formula & space group & system & functional & remark & result \\
\hline
Al4 Ni1 Pt2 Ru1 & I4/mmm, #139 & neutral ruthenium-on-nickel antisite (Ru(Ni)), 32-atom simulation cell, with respect to the elemental phases & r²SCAN & - & formation enthalpy -0.71 eV \\
As2 B1 Ga3 N2 & Cm, #8 & - & OFR2 & - & DOS within ~0.4 eV of E_F 0.060 states/eV per atom \\
Ba1 Sc1 Te3 & P-1, #2 & lutetium substituting for scandium (Lu(Sc)), 1 of 6 replaced & PBEsol & - & a-axis length 6.011 Å; b lattice parameter 7.903 Å; length of lattice vector c 8.393 Å; mean distance between the dopant and its 6 nearest neighbours 2.989 Å; relative variation of the volume per atom 0.907 % \\
In2 Ir1 O6 & Pnnm, #58 & (001) facet, 8.7 Å slab & TASK & - & work function Φ 4.72 eV \\
Ag3Sn4 & C2/m & (001) surface, 11.1 Å film & HSE12s & - & work function Φ 4.15 eV \\
C2 Cr1 Mo1 & P6_3/mmc, #194 & - & PBEsol & - & ΔH_f -0.06 eV/atom \\
Bi1 Sb3 Se1 Te5 & Pm, #6 & - & B3LYP & - & median optical excitation energy 2.550 eV \\
M'-type YTaO4 & - & scandium substituting for tantalum (Sc(Ta)), 1 of 4 replaced & LDA & - & net spin magnetic moment per cell 2 Bohr magnetons; largest atomic spin magnetic moment 0.475 Bohr magnetons \\
InSnSe3 & P-1 & - & r²SCAN & - & DOS within ~0.2 eV of E_F 0.238 states/eV per atom \\
In1 S2 Se1 Y1 & Cm, #8 & - & r2SCAN+D3(BJ) & - & enthalpy of mixing ΔH_mix from the P3m1 end members YInSe3 and YInS3 30.64 meV atom⁻¹ \\
Pd1 Pt2 Zn3 Zr3 & P-62m, #189 & (10-10) facet, 6.2 Å slab & LDA & doubtful: it includes the strain energy of another functional's geometry & specific surface energy 2.50 J m⁻² \\
Cu1 Nb1 Se2 & P6_3mc, #186 & - & r²SCAN & - & a-axis length 3.553 Å; length of lattice vector c 13.79 Å \\
Ta2W2SSe7 & P3m1 & neutral Ta vacancy (site 2 of 2), 48-atom cell, from the pure elements & HSE06+D3(BJ) & doubtful: it includes the strain energy of another functional's geometry & formation enthalpy 4.72 eV \\
Ag3 F7 Ti1 & R3m, #160 & bismuth substituting for titanium (Bi(Ti)), 1 of 4 replaced & optB88-vdW & - & net spin magnetic moment per cell 0.988 Bohr magnetons; largest atomic spin magnetic moment 0.109 Bohr magnetons \\
HfCuGeSi & P4/nmm & (101) surface, 10.3 Å film & LDA & doubtful: it includes the strain energy of another functional's geometry & specific surface energy 2.03 J m⁻² \\
Pt2 Si2 Sn1 & P6_3/mmc, #194 & aluminum substituting for tin (Al(Sn)), 1 of 8 replaced & r²SCAN & - & substitution energy -0.77 eV \\